r²SCAN+U and HSE06 run on PtCoLa2O6 (space group P2_1/c) finished: highest LO frequency of the IR-active modes = 647 cm-1
r²SCAN+U and HSE06 run on Al9CrO18B2 (space group P1) finished: highest LO frequency of the IR-active modes = 1433 cm-1
r2SCAN meta-GGA run on ordered ZnSe0.75S0.25 (space group P-43m) finished: highest LO frequency of the IR-active modes = 305 cm-1
r²SCAN and r²SCAN+rVV10 run on Bi2Ba2O2Se3 (space group C2/m) finished: highest LO frequency of the IR-active modes = 569 cm-1
r2SCAN meta-GGA run on calcium sulfoaluminate (Ca4Al6O12(SO4)) (space group I-4) finished: highest LO frequency of the IR-active modes = 1151 cm-1
r²SCAN and r²SCAN+rVV10 run on NdNaSe2 (space group R-3m) finished: highest LO frequency of the IR-active modes = 218 cm-1
r2SCAN meta-GGA run on Rh2CaO4 (space group Pnma) finished: highest LO frequency of the IR-active modes = 668 cm-1
r²SCAN and HSE06 run on type-d potassium copper fluoride finished: highest LO frequency of the IR-active modes = 565 cm-1
r²SCAN+U and HSE06 run on MnBPO (space group Pmc2_1) finished: highest LO frequency of the IR-active modes = 1043 cm-1
r2SCAN meta-GGA run on trirutile-type lithium hexafluorogermanate finished: highest LO frequency of the IR-active modes = 686 cm-1
r²SCAN+U and HSE06 run on FeTi3Sn2P6O24 (space group P1) finished: highest LO frequency of the IR-active modes = 1258 cm-1
r²SCAN and r²SCAN+rVV10 run on Ba6TeSe2S3 (space group C2/m) finished: highest LO frequency of the IR-active modes = 235 cm-1
r2SCAN meta-GGA run on Cu2Nb8O21 (space group C2/m) finished: highest LO frequency of the IR-active modes = 978 cm-1
r²SCAN+U and HSE06 run on CrMoF6 (space group R-3) finished: highest LO frequency of the IR-active modes = 681 cm-1
r2SCAN meta-GGA run on AlLiAs2O7 (space group C2) finished: highest LO frequency of the IR-active modes = 1042 cm-1
r²SCAN and HSE06 run on BaCu4TiO(PO4)4 (space group P4212) finished: highest LO frequency of the IR-active modes = 1189 cm-1
r2SCAN meta-GGA run on Mg7Si8O24 (space group C2/m) finished: highest LO frequency of the IR-active modes = 1180 cm-1
r2SCAN meta-GGA run on Al2InBiS6 (space group C2/c) finished: highest LO frequency of the IR-active modes = 497 cm-1
r²SCAN and r²SCAN+rVV10 run on Cd2BaP2 (space group P-3m1) finished: highest LO frequency of the IR-active modes = 284 cm-1
r2SCAN meta-GGA run on CuY3GeSe7 (space group P6_3) finished: highest LO frequency of the IR-active modes = 303 cm-1
r2SCAN meta-GGA run on ordered Sr0.2Ca0.8O (space group C2/m) finished: highest LO frequency of the IR-active modes = 553 cm-1
r²SCAN+U and HSE06 run on Cs2CrF6 (space group Fm-3m) finished: highest LO frequency of the IR-active modes = 655 cm-1
r²SCAN+U and HSE06 run on yttrium chromate(V) (YCrO4) (space group I4_122) finished: highest LO frequency of the IR-active modes = 946 cm-1
r²SCAN and r²SCAN+rVV10 run on Sr2CaSe3 (space group Immm) finished: highest LO frequency of the IR-active modes = 236 cm-1